[r2SCAN+U] Fe2ZnF6 (P2_1/c): density = 4.23 g/cm³
[r²SCAN] Au2ZnGa2 (P-3m1): CIELAB lightness = 85, a* coordinate in CIELAB color space = -2, CIE b* = -3, metric chroma C*ab = 3
[r²SCAN] Sr3N2 (Ia-3): average Sr Bader charge = 1.35 e, average N Bader charge = -2.03 e
[r²SCAN] CaSiF6 (Fm-3m): Pugh's ratio B/G = 2.41, longitudinal acoustic velocity = 6.61 km/s, transverse acoustic velocity = 3.42 km/s, vm = 3.83 km/s, Debye temperature θD = 460 K, minimum lattice contribution to the thermal conductivity = 1.2 W/mK
[r2SCAN shifted to the HSE06 gap] PbNaIF2 (Cmcm): long-wavelength refractive index = 1.99, ε∞ = 3.96, optical constant n at 589 nm = 2.06, Δn(λ → ∞) = 0.097, Δn at 589 nm = 0.122, Abbe number = 19
[r2SCAN+rVV10 shifted to the HSE06 gap] Zn2TeSe (P3m1): theoretical E_onset − Eg = 0.51 eV, direct absorption onset at α = 10 μm⁻¹ = 3.59 eV, direct absorption coefficient at 589 nm = 1.5 per μm, η_max of an ideal 0.5 μm thick solar cell (direct transitions only) = 20.8 %
[r²SCAN] AuRbH4 (C2/c): Pugh's ratio B/G = 2.25, longitudinal acoustic velocity = 1.98 km/s, transverse acoustic velocity = 1.05 km/s, vm = 1.17 km/s, Debye temperature θD = 135 K, minimum lattice contribution to the thermal conductivity = 0.34 W/mK
[r²SCAN] LiSCN (Pnma): electric field gradient (EFG) Vzz at lithium nuclei = 0.054 ×10²¹ V/m², asymmetry parameter η of the Li EFG tensor = 0.99, magnitude of CQ(Li) = 0.052 MHz, highest-frequency Li NQR line = 0.030 MHz, electric field gradient (EFG) Vzz at carbon nuclei = -3.84 ×10²¹ V/m², asymmetry parameter η of the C EFG tensor = 0.08